Calculated properties

According to a mean-field microkinetic model on RPBE//rev-vdW-DF2 (worse than guessing on published processes), the Ir(CH2CHCHCH2)Cp/CH3OH thermal ALD process for Ir on Ir(100) (doses: 10 Pa for 2 s then 100 Pa for 10 s, with 5 s purges) (remark: this model missed its lab check; the model has no sink for the precursor's carbon, so any that stays limits growth; no growth of Ir; that may be false, as this functional puts deposition too far uphill) has a net number of Ir atoms deposited per unit area per cycle at 100 °C of 0.00 atoms/nm², a net number of Ir atoms deposited per unit area per cycle at 200 °C of 0.00 atoms/nm², a net number of Ir atoms deposited per unit area per cycle at 300 °C of 0.00 atoms/nm² and a net number of Ir atoms deposited per unit area per cycle at 400 °C of 0.00 atoms/nm².

At the rev-vdW-DF2//r2SCAN+rVV10 level, the reaction GaCl(g) + H* → GaHCl* (insertion in a surface bond) at a surface Al atom on H-covered AlN(0001) (H on three top atoms in four, 1.00 nm² cell) (remark: not checked against measurements; other bonds change too) shows an energy of reaction, from isolated reactants to product of -2.00 eV.

According to harmonic transition-state theory on RPBE//rev-vdW-DF2, the reaction Cu(P(CH3)3)(acac)* → Cu(CH3C(O)CHC(CH2)O)(P(CH3)3)* + H* on Al/Cu-terminated η2-CuAl(001) (axes b < c < a) (acac: acetylacetonate) has a log₁₀ of the forward rate constant kf (s⁻¹) at 200 °C of 5.0, a log₁₀ of the forward rate constant kf (s⁻¹) at 300 °C of 6.2, a log₁₀ of the forward rate constant kf (s⁻¹) at 400 °C of 7.0 and a log10 of the reactive uptake coefficient per gas-surface collision at T = 300 °C of -1.3.

According to r2SCAN ΔSCF on r2SCAN+rVV10 geometries, a C atom (in C7H9; bonded to 3 H and C) of the adsorbed product of the step Ru(EtCp)2 → Ru(EtCp)* + EtCp* on Ru(0001) (clean surface) (coverage 0.99 per nm²) (remark: not checked against measurements; the product may have lower forms) has a core-level C 1s binding-energy shift (relative to C bonded to 3 H and C in gaseous Ru(EtCp)2, after adding the adsorbate-free surface's work function) of -0.25 eV, an initial-state part of the C 1s shift (relative to C bonded to 3 H and C in gaseous Ru(EtCp)2, after adding the adsorbate-free surface's work function) of 1.81 eV and a final-state (screening) part of the C 1s shift (relative to C bonded to 3 H and C in gaseous Ru(EtCp)2, after adding the adsorbate-free surface's work function) of -2.06 eV.

At the transition-state theory on PBEsol with r2SCAN+rVV10's prefactor level, a single Zr adatom at a type-A step edge (square microfacet) of Os(0001) (remark: the same calculation in r2SCAN+rVV10 missed its lab check on barriers) shows a terrace diffusion hop rate per path at 25 °C of 800000 s⁻¹, a terrace diffusion hop rate per path at 100 °C of 1.6e+07 s⁻¹, a terrace diffusion hop rate per path at 250 °C of 5e+08 s⁻¹ and a terrace diffusion hop rate per path at 400 °C of 3.4e+09 s⁻¹.

According to HSE06-D3(BJ)//r2SCAN+rVV10, the etch step *GaF + HF(g) → *GaF-F + H (on 1 P) (HF splitting its H-F bond; once the site has reacted with 1 HF) on (110)-oriented GaP with a clean surface (1.25 nm² cell) (remark: not checked against measurements) has a ΔE_ads before reaction (negative if bound) of -0.95 eV.

According to r²SCAN, an O atom (of a hydroxyl; neighbours Ga at 1.99 Å (which has 4 O), In at 2.25 Å (5 O), In at 2.30 Å (6 O); H at 1.025 Å; 1.02 Å from the defect) at interstitial H (charge -1; as a hydroxyl; nearest metals In at 2.6 Å, In at 2.7 Å, Ga at 2.7 Å, In at 2.8 Å and In at 3.0 Å) in amorphous multicomponent oxide with In, Ga and Zn cations in a mole ratio of 2:1:2 (remark: not checked against measurements; a learned potential made the glass; it may ionize in a larger cell; metals trap two of the electrons, and in HSE06 such forms are almost never as stable as charge +1; includes a lasting rearrangement of the glass; without the cell's charged background, about 0.2 eV higher per unit of positive charge; with the core hole its sign may differ) has an initial-state oxygen 1s core-electron binding energy minus its mean value in the film without defects of 0.77 eV and an initial-state O 1s core-level binding energy shift relative to the same atom in the defect-free structure of 0.75 eV.

According to HSE, a Si dangling bond (backed by two N and one O) with added S near the interface of SiO2 on Si3N4 (0.7 Å into the amorphous Si3N4 from interface 2) (remark: one site in one model; a lower structure may be missing; this method missed its lab check) has an E(0/-1) − EV, with EV of amorphous Si3N4 of 1.81 eV.

According to r2SCAN molecular dynamics, the recoil ejection of HfCl4 from the surface of rearranged form of bare monoclinic HfO2(001), then modified (O replaced by 2 Cl: 5.7 per nm²) (kick along the outward normal to the group HfCl4 as a whole with ligands that it shared with its neighbours, which has 1 Hf-O and 2 Cl-Hf bonds to the surface and whose Hf lies 1.98 Å below the highest atom, 1.06 nm² cell at 0 K, one trajectory after a recoil of 3.703 eV) (remark: may be off, as the trajectory didn't conserve energy well) has a restoring force on HfCl4 at 38.04 fs of 2.76 eV/Å, a restoring force on HfCl4 at 83.04 fs of 2.09 eV/Å, a restoring force on HfCl4 at 152.04 fs of 0.41 eV/Å, a restoring force on HfCl4 at 233.04 fs of 0.15 eV/Å, a restoring force on HfCl4 at 320.03 fs of 0.04 eV/Å and a restoring force on HfCl4 at 407.03 fs of 0.03 eV/Å.

According to rev-vdW-DF2//r2SCAN+rVV10, the ligand transfer F* + Al(CH3)3 → CH3* + AlF(CH3)2, which hands CH3 to a top Al atom (originally bonded to 5 F) on fivefold-coordinated site on the α-AlF3 (01-12) surface (1.92 nm² cell) (remark: not checked against measurements) has a ΔE of the deepest bound state found vs. the separated reactants of -2.11 eV and an energy change from the most tightly bound state found to the separated products of 2.73 eV.

According to r2SCAN+rVV10, the etch step *GaF + HF(g) → *GaF-F + H (on 1 N) (HF splitting its H-F bond) on GaN(10-10), with one F on each top Ga and one H on each top N (0.99 nm² cell) (remark: the saddle covers only a later part of the step; charges from the smooth valence density) has a combined Bader charge at the saddle point of the atoms originally in the gas phase of -0.10 e.

According to r2SCAN+rVV10, HCOOH adsorbed on bare Ti(0001) (coverage 0.84 per nm², intact) (remark: the slab's magnetism is unchecked; the slab's magnetism is probably much exaggerated; at best metastable, as a reacted form is lower in r2SCAN+rVV10) has a slab deformation energy of 0.21 eV, an E_def(adsorbate) of 3.51 eV, an interaction energy (E_int) of the distorted fragments, adsorbate and surface of -6.65 eV, an adsorption energy contribution from nonlocal vdW correlation of -0.28 eV, a zero-point energy change upon adsorption (ΔZPE) of -0.02 eV and a highest harmonic ν̃ of the adsorbate of 3663 1/cm.

According to ωB97X-D3(BJ), a ligand-exchange intermediate for Hf(CH3O)4(g) + SiH2Cl2(g) → Hf(CH3O)3Cl(g) + SiH2ClOCH3(g) (singlet, with both the old and the new bonds) has a d(Si–O) for the bond formed by the reaction of 1.94 Å and a Mayer bond order of the Si–O bond formed in the reaction of 0.50.

At the RPBE ΔSCF on r2SCAN+rVV10 geometries level, a C atom (in C2H6N; bonded to 3 H and N; one of 4 alike) of the adsorbed product of the step Ti(NMe2)3* → Ti(NMe2)2* + NMe2* (earlier: Ti(NMe2)4 dissociates at its bond to NMe2) on W(110) (clean surface) (coverage 0.88 per nm²) (remark: its lab check passed, but had no case like this; the product may have lower forms) shows a BE(C 1s) relative to the Fermi edge with single-line experimental calibration of 285.36 eV.

According to rev-vdW-DF2//r2SCAN+rVV10, the etch step SF6(g) → F (on 3 Co) + SF5 (on 2 Co), where the SF5 is held only through its F, with no bond from its S to the surface (SF6 breaking its S-F bond) on Co (0001) surface, no adsorbates (0.84 nm² cell) (remark: not checked against measurements; a lower path may exist) has an Ea from the adsorbed state of 0.15 eV, a ΔETS (relative to the separated reactants) of -0.03 eV, a reverse activation barrier, Ea,rev of 2.52 eV and an overall barrier height, max(Ej − Ei) for state j after state i of 0.15 eV.

At the RPBE on rescaled r2SCAN geometries level, interstitial B in TiSi2 [Cmcm] (under 1 bar each of B2H6 and H2, if no compound forms) (remark: not checked against measurements) shows a base-10 logarithm of the solid solubility of boron at 100 °C in atoms per matrix atom of -24.4, a base-10 logarithm of the solid solubility of boron at 400 °C in atoms per matrix atom of -11.5 and a base-10 logarithm of the solid solubility of boron at 800 °C in atoms per matrix atom of -5.5.